[PET-OMat-S (machine-learned potential)] B2 RuTi, (110) face, film thickness 10.8 Å: surface energy = 2.52 J/m2
[MACE-MPA-0 (machine-learned potential)] orthorhombic PtNiSi2 (platinum nickel silicide) [Pmn2_1, No. 31], (010) face, film thickness 10.8 Å: surface energy = 1.67 J/m2
[DFT-LDA] orthorhombic In2GaAsSb2 [Imm2, No. 44], (010) face, film thickness 6.6 Å (remark: doubtful: it includes the strain energy of another functional's geometry): surface energy = 0.62 J/m2
[PBEsol+D3] rhombohedral BiGaO3 (bismuth gallium oxide) [R3c, No. 161], (11-20) face, film thickness 5.5 Å (remark: doubtful: it includes the strain energy of another functional's geometry): surface energy = 1.18 J/m2
[PET-OMat-S (machine-learned potential)] rock-salt BaS [Fm-3m], (110) surface, 15.7 Å film: surface energy = 0.65 J/m2
[DFT (PBE)] ZnTe (zinc telluride), (110) face, film thickness 6.6 Å: surface energy = 0.27 J/m2; vs measured: surface energy = 0.56 J/m² ((110) face, fracture energy, fracture experiments)
[EAM (force field)] orthorhombic CoFe intermetallic [Cmmm, No. 65], (010) face, film thickness 12.1 Å: surface energy = 1.77 J/m2
[CHGNet 0.3.0 (machine-learned potential)] MgZnO2 [Pmc21], (010) surface, 5.6 Å film: surface energy = 1.08 J/m2
[AM05] PbGe [P3m1], (11-20) surface, 5.8 Å film (remark: doubtful: it includes the strain energy of another functional's geometry): surface energy = 0.31 J/m2
[DFT (PBEsol)] trigonal PtSeTe [P3m1, No. 156], (11-20) face, film thickness 9.8 Å: surface energy = 0.94 J/m2
[vdW-DF-C09] tetragonal Ti2Cu intermetallic [I4/mmm, No. 139], (100) face, film thickness 4.3 Å (remark: doubtful: it includes the strain energy of another functional's geometry): surface energy = 2.66 J/m2
[PET-OMAD-S+D3(BJ) (machine-learned potential)] orthorhombic AlB2N3 [Imm2, No. 44], (100) face, film thickness 8.2 Å: surface energy = 2.25 J/m2
[DFT (r2SCAN)] hexagonal TaP (tantalum phosphide) [P-6m2, No. 187], (11-20) face, film thickness 9.9 Å (remark: doubtful: it includes the strain energy of another functional's geometry): surface energy = 2.73 J/m2
[DFT (PBE)] Mg2SnO4 [Pbam], (100) surface, 7.8 Å film (remark: doubtful: it includes the strain energy of another functional's geometry): surface energy = 1.53 J/m2
[PET-OMat-S (machine-learned potential)] CoN [F-43m], (110) surface, 9.0 Å film: surface energy = 1.05 J/m2
[DFT (PBEsol)] clinocervantite (SbO2), (001) face, film thickness 6.5 Å: surface energy = 1.24 J/m2